DFT results

| Crystal | System | Functional | Remark | Mean distance from N to 4 Ga neighbours (for the defect's N, 64-site cell, one k-point) [Å] |
|---|---|---|---|---|
| gallium monoarsenide (GaAs) | Ga antisite on the As site paired with substitutional N on the As site, defect charge 0, Cs point symmetry | HSE06 at r2SCAN's lattice | the ground state's spin is unsure; another spin is lower in r2SCAN | 2.070 |